According to HSE06, ScInCrO6 (space group Fmm2, No. 42) has a calculated band gap of 2.97 eV. At the BEEF-vdW level, Mo4SSeTe6 (space group P1) shows a calculated widest gap near the Fermi level of 0.409 eV and a calculated gap between filled and empty levels of 0.409 eV. At the HSE06 level, a HfTi2N(100) slab (space group Cmmm, No. 65) (11.4 Å film) (remark: doubtful: it includes the strain energy of another functional's geometry) shows a surface energy of 2.08 J/m2. According to BEEF-vdW, neutral Si on the C site (Si_C) in Ti4SiC2Sb (space group P-6m2, No. 187) (32-atom cell, from the pure elements) has a formation energy of 2.97 eV. According to HSE06, Sn4Ge4SeSTe6 (space group P-1, No. 2) has a formation energy of -0.15 eV/atom. At the r²SCAN level, Pb6SnPTe6 (space group P1) (far pair) (remark: doubtful) shows an interaction energy of the pair (negative for attraction) of -0.013 eV. At the PBEsol level, Au substituting for Ag in SrMg4AgZn2 (space group R-3m) (1 in 4) shows a density of states within about 0.4 eV of the Fermi level of 0.430 states/eV per atom. According to r²SCAN, HoFe3BC (space group P6_3/mmc, No. 194) has a volume of 10.7 Å³/atom.